Computed values

[DFT-PBEsol] monoclinic ordered ZnS₀.₅Se₀.₅ [Cm], neutral vacant sulfur site (VS) (site 1 of 3), 36-site supercell: mean outward shift of the defect site's first shell of neighbours = -0.153 Å, largest shift of a host atom = 0.648 Å
[DFT-PBEsol] rhombohedral Bi1 In1 Se2 Te1 [R3m], atomically thin sheet, 3-layer slab (remark: doubtful): ionization energy = 5.4 eV
[revTPSS] 9R-ZnS, (112̄0) face, film 7.5 angstroms in thickness: computed smallest direct gap = 2.990 eV; vs experiment: bulk ZnS (zinc blende, F-43m): band gap = 3.7 eV
[HSE06@PBE] monoclinic ordered Hf₀.₅Zr₀.₅O₂ [P2₁/m], (010) face, film 7.2 angstroms in thickness: electron affinity = 1.7 eV